{"compound": "Ba6Y2Ga4O15", "space_group": "No. 13", "method": "r2SCAN+U, at the ground state's structure", "estimated depth of the Ce³⁺ 5d level below the conduction band edge [eV]": -0.12}
{"compound": "cuspidine-type Gd4Ga2O9", "method": "r2SCAN+U, at the ground state's structure", "estimated depth of the Ce³⁺ 5d level below the conduction band edge [eV]": -0.25}
{"compound": "xenotime-type LuPO4", "method": "r2SCAN+U, at the ground state's structure", "estimated depth of the Ce³⁺ 5d level below the conduction band edge [eV]": 1.34}
{"compound": "BaGa2B2O7", "space_group": "No. 63", "method": "r2SCAN+U, at the ground state's structure", "estimated depth of the Ce³⁺ 5d level below the conduction band edge [eV]": 0.54}
{"compound": "KNa2GdBr6", "space_group": "R3", "method": "r2SCAN+U, at the ground state's structure", "estimated depth of the Ce³⁺ 5d level below the conduction band edge [eV]": 0.95}
{"compound": "9R perovskite BaSiO3", "method": "r2SCAN+U, at the ground state's structure", "estimated depth of the Ce³⁺ 5d level below the conduction band edge [eV]": 0.01}
{"compound": "α-LaB3O6", "method": "r2SCAN+U, at the ground state's structure", "estimated depth of the Ce³⁺ 5d level below the conduction band edge [eV]": 0.89}
{"compound": "Gd2Si4CN6", "space_group": "P21/c", "method": "PBEsol, at the ground state's structure", "estimated depth of the Ce³⁺ 5d level below the conduction band edge [eV]": 0.69}